Pr5CuBi3 (P63/mcm) was studied in r2SCAN+rVV10, where its mean atomic volume equals 29.6 Å^3/atom.